Simulation summary

| compound | space group | case | functional | remark | result |
|---|---|---|---|---|---|
| Bi12Sc11AlO48 | C2 | - | r²SCANh | - | net magnetic moment 0.00 μB/atom |
| (001) ordered TaW2.5Mo2.5 surface | C2/m | - | r2SCAN | on the TaWMo side of (001), with the saddle 0.37 eV below the gas | barrier to splitting gaseous H2O in r2SCAN 0.00 eV |
| (10-2) Zn2V4O9 surface | C2/c | - | r²SCAN+U+rVV10 | - | surface energy 1.18 J/m2 |
| Ca8Ti8Te7SeO48 | P312 | - | r²SCANh | - | calculated band gap with spin-orbit coupling 3.89 eV; density 4.46 g/cm³; energy above competing phases 17 meV/atom |
| SrNi2(AsO4)2 | R-3 | - | r²SCAN+U | - | density 5.11 g/cm³; energy above competing phases 5 meV/atom |
| (101) PdCd surface | P4/mmm | - | r2SCAN | - | surface energy 1.09 J/m2 |
| Ta2NiSe4 | P-3m1 | scheme: MBD-FI, parts: layers | HSE06+TS (on r²SCAN+rVV10's structures) | - | exfoliation energy in HSE06+TS 36.6 meV/Å² |
| KWTeO4F3 | P2_1/c | treated as non-magnetic | r2SCAN | - | density 5.12 g/cm³; cohesive energy 4.77 eV/atom |
| ScZrN2 | P4/mmm | neutral vacant N site (Va_N), N-rich | r2SCAN | - | formation energy 4.25 eV |
| Mg3CdTe4 | P-4m2 | (001) surface | r²SCAN+rVV10 | - | surface energy 0.46 J/m2 |
| Nb3Te2 | I4/mmm | - | r²SCAN+D4 | - | formation energy -0.42 eV/atom |
| In4GeTe4 | I-4 | - | r²SCAN+rVV10 | - | shear modulus 17 GPa; Young's modulus 44 GPa |
| MgCoNi | Imma | - | r2SCAN | - | mean energy of a set of vacancies 1.73 eV |
| ordered AgCuAl2Te3.75Se0.25 | P1 | - | HSEsol | - | volume 27.9 Å³/atom |
| (20-21) ScAgSn surface | P-62m | - | r2SCAN | - | surface energy 1.08 J/m2 |
| CeZr6O14 | Pmm2 | - | r²SCAN+rVV10 | - | bulk modulus 189 GPa |
| RuO3 | P6322 | interstitial He | r2SCAN | - | binding energy of one added He atom -1.19 eV; volume that one added He atom takes up 5.2 Å³; change of the cell's net moment with one He atom added 0.00 μB |
| MgBeSi2P4 | I-4 | Bi at the Si position (Bi_Si) | the study of a defect (r²SCAN, against HSE06's band edges) | - | defect's formation energy in mid-gap, under the growth that favours it 1.61 eV; defect's formation energy in mid-gap on its cheapest site, under the growth that favours it 1.61 eV |
| NaCu6O8 | Fm-3m | - | r2SCAN | - | volume 12.3 Å³/atom |
| Ag2GeTeS2 | Cc | - | r2SCAN | - | net magnetic moment 0.00 μB/atom |
| Ba6Lu2W3O18 | R-3m | - | HSE06 | - | net magnetic moment 0.00 μB/atom |
| pyrochlore Lu2Ti2O7 | - | - | HSE06 | - | calculated least direct gap 4.36 eV; calculated band gap with spin-orbit coupling 4.32 eV |
| Ga2Ge2O7 | P21/c | - | r²SCAN+rVV10 | - | density 5.05 g/cm³; energy above competing phases 88 meV/atom; cohesive energy 4.99 eV/atom |
| D023 MnPd3 | I4/mmm | - | r2SCAN | - | density 10.46 g/cm³; energy above competing phases -4 meV/atom; cohesive energy 4.25 eV/atom; states at Fermi level 0.77 per eV per atom |